First-principles data

compound, space group, functional, result
PdO2, P-3m1, PET-MAD-S 1.6+D3(BJ) (machine-learned potential), elastic constant C44 25.44 GPa; Poisson's ratio (Hill average) 0.243
CaRhGa3, I4mm, LDA, volume 18.3 Å³/atom